Calculated properties

AgNiCo3O8 (C2/m); r²SCAN+U (remark: has imaginary modes; without LO-TO splitting); highest Γ-point phonon frequency 627 cm-1
Sr$_{3}$Ti$_{2}$O$_{5}$F$_{4}$ (I4/mmm); DFT-r2SCAN (remark: has imaginary modes; without LO-TO splitting); highest Γ-point phonon frequency 770 cm-1
Cu2AlCrO4 (P-3m1); r²SCAN+U (remark: without LO-TO splitting); highest Γ-point phonon frequency 786 cm-1
AgBi$_{2}$SbO$_{6}$ (R3); DFT-r2SCAN (remark: without LO-TO splitting); highest Γ-point phonon frequency 624 cm-1
LaPS (Pnma); DFT-r2SCAN (remark: without LO-TO splitting); highest Γ-point phonon frequency 443 cm-1
Cu$_{2}$MgTiSe$_{4}$ (I$\bar{4}$2m); DFT-r2SCAN (remark: without LO-TO splitting); highest Γ-point phonon frequency 327 cm-1
La$_{3}$CoO$_{6}$ (Cmc2$_{1}$); r²SCAN+U (remark: without LO-TO splitting); highest Γ-point phonon frequency 628 cm-1
Sc$_{4}$InN$_{3}$ (P6$_{3}$/mmc); DFT-r2SCAN (remark: without LO-TO splitting); highest Γ-point phonon frequency 586 cm-1
ordered Sr$_{0.5}$Ca$_{0.5}$Se (R$\bar{3}$m); r²SCAN+rVV10 (remark: without LO-TO splitting); highest Γ-point phonon frequency 225 cm-1
half-Heusler VCoGe; DFT-r2SCAN (remark: without LO-TO splitting); highest Γ-point phonon frequency 300 cm-1
La$_{4}$O$_{4}$SeS$_{2}$ (Amm2); DFT-r2SCAN (remark: without LO-TO splitting); highest Γ-point phonon frequency 491 cm-1
CsMnGa2(PO4)3·2H2O (C2/c); r²SCAN+U (remark: without LO-TO splitting); highest Γ-point phonon frequency 3565 cm-1